At the PBE level, a freestanding sheet of VSeTe (+3% uniaxial strain along a shortest lattice vector) shows an a of 3.573 Å, a lattice constant b of 5.941 Å, a mean nearest-neighbour distance of 2.577 Å, a thickness t measured between outermost atomic centres of 3.512 Å, a minimum distance from V to its nearest neighbors of 2.497 Å and a longest V–X distance (X = first-shell neighbor) of 2.719 Å.

At the PBEsol level, hexagonal Sc$_{2}$Ca$_{2}$CAs$_{2}$ (P$\bar{6}$m2) shows an a of 3.962 Å, a c-axis length of 11.67 Å, a mass density of 3.473 g/cm³, a mean nearest-neighbour distance of 2.571 Å, a minimum distance from C to its nearest neighbors of 2.288 Å and a longest C–X distance (X = first-shell neighbor) of 2.529 Å.

At the r2SCAN level, cubic MgSO$_{4}$ (F$\bar{4}$3m) (at 1.5 GPa) shows an a of 7.724 Å, a mass density of 1.735 g/cm³, a mean nearest-neighbour distance of 1.528 Å and a mean distance between the magnesium site and the 4 closest atoms of 1.889 Å. Measurements on MgSO4 (orthorhombic, Cmcm) at ambient pressure find a density of 2.96 g/cm³.

At the PBEsol level, a freestanding sheet of MoW$_{2}$S$_{6}$ (+2.4% uniaxial strain in its plane, at right angles to a shortest lattice vector) shows an a of 3.128 Å, a lattice constant b of 16.72 Å, a mean nearest-neighbour distance of 2.396 Å, a thickness t measured between outermost atomic centres of 3.113 Å, a minimum distance from S to its nearest neighbors of 2.393 Å and a longest S–X distance (X = first-shell neighbor) of 2.420 Å.

According to PBE, rhombohedral NbTi (R$\bar{3}$m) (at 5 GPa) has an a of 2.913 Å, a c-axis length of 14.19 Å, a mass density of 6.727 g/cm³, a mean nearest-neighbour distance of 2.902 Å, a minimum distance from Ti to its nearest neighbors of 2.902 Å and a longest Ti–X distance (X = first-shell neighbor) of 2.913 Å.

According to PBEsol, WMoAl10 (P312) (+1% biaxial strain in the (0001) plane) has an a of 4.931 Å, a c-axis length of 8.799 Å, a mass density of 4.926 g/cm³, a mean nearest-neighbour distance of 2.740 Å, a minimum distance from W to its nearest neighbors of 2.740 Å and a longest W–X distance (X = first-shell neighbor) of 2.847 Å.

According to PBEsol, Li4C2PN3 (Amm2) (+2.4% uniaxial strain along [001]) has an a of 5.630 Å, a lattice constant b of 5.570 Å, a c-axis length of 9.183 Å, a mass density of 1.439 g/cm³, a mean nearest-neighbour distance of 1.611 Å and a minimum distance from C to its nearest neighbors of 1.218 Å.

According to r2SCAN, triclinic ZnHg$_{3}$CdMgTe$_{6}$ (P1) (+1.2% uniaxial strain along [010]) has an a of 7.496 Å, a lattice constant b of 8.001 Å, a c-axis length of 7.901 Å, a mass density of 6.376 g/cm³, a mean nearest-neighbour distance of 2.753 Å and a minimum distance from Mg to its nearest neighbors of 2.779 Å.

According to LDA, monoclinic Ti$_{2}$ZrGeO$_{8}$ (Cm) has an a of 10.57 Å, a lattice constant b of 3.772 Å, a c-axis length of 7.536 Å, a mass density of 4.609 g/cm³, a mean nearest-neighbour distance of 1.908 Å and an interaxial angle β in the conventional cell of 111.6 °.

According to PBE, monoclinic ordered Zr$_{0.25}$Ti$_{0.75}$O$_{2}$ (P2/m) (-3% biaxial strain in the (100) plane) has an a of 4.870 Å, a lattice constant b of 2.964 Å, a c-axis length of 9.133 Å, a mass density of 4.569 g/cm³, a mean nearest-neighbour distance of 1.970 Å and a minimum distance from O to its nearest neighbors of 1.952 Å.

At the PBE level, trigonal ordered CuS$_{0.5}$Se$_{0.5}$ (P3m1) (at 15 GPa) shows an a of 3.704 Å, a c-axis length of 16.27 Å, a mass density of 6.139 g/cm³, a mean nearest-neighbour distance of 2.209 Å, a minimum distance from Cu to its nearest neighbors of 2.175 Å and a longest Cu–X distance (X = first-shell neighbor) of 2.295 Å.

At the PBE level, hexagonal Ga$_{2}$MgSiO$_{6}$ (P$\bar{6}$m2) (at 3 GPa) shows an a of 3.172 Å, a c-axis length of 11.66 Å, a mass density of 4.704 g/cm³ and a mean nearest-neighbour distance of 1.826 Å.